RhNiAs2Se6 [C2] / rev-vdW-DF2 / formation enthalpy -0.18 eV atom⁻¹
GaInSb2 [P3m1] / PBE (remark: doubtful: it includes the strain energy of another functional's geometry) / formation enthalpy -0.11 eV atom⁻¹
Al3LuO6 [R-3] / PBE / formation enthalpy -3.08 eV atom⁻¹
Cd4Hg3ZnTe8 [C2] / PET-OMat-S (machine-learned potential) / formation enthalpy -0.34 eV atom⁻¹
GeSnSi2O8 [P2/m] / SevenNet-l3i5+D3(BJ) (machine-learned potential) / formation enthalpy -2.15 eV atom⁻¹
AgHf2 [I4/mmm] / SevenNet-l3i5 (machine-learned potential) / formation enthalpy -0.12 eV atom⁻¹
SnSi2N4 [P2_1/m] / PET-OMAD-S (machine-learned potential) / formation enthalpy -0.70 eV atom⁻¹
PbGeSi6C6Sn2 [Pm] / MACE-MPA-0 (machine-learned potential) (remark: doubtful: it includes the strain energy of another functional's geometry) / formation enthalpy 0.24 eV atom⁻¹
Ga2Ni2S4Br3Cl, sheet / PBEsol / formation enthalpy -0.58 eV atom⁻¹
Pd2As3P [P1] / PET-OMat-S (machine-learned potential) / formation enthalpy -0.29 eV atom⁻¹
InGaS2 [P3m1], sheet, 1 layer / PBE+D3(BJ) / formation enthalpy -0.57 eV atom⁻¹
NiCo3B2 [Cmmm] / rVV10 (remark: doubtful: it includes the strain energy of another functional's geometry) / formation enthalpy -0.18 eV atom⁻¹
WTaS4 [Cm], sheet, thickness 1 layer / PBE+D3(BJ) / formation enthalpy -0.94 eV atom⁻¹
Sc3InN4 [C2/m] / PET-OMat-S (machine-learned potential) / formation enthalpy -1.39 eV atom⁻¹
PbSnSi2 [P3m1] / LDA / formation enthalpy 0.30 eV atom⁻¹
ZnMgSiO4 [Imma] / PBEsol / formation enthalpy -2.43 eV atom⁻¹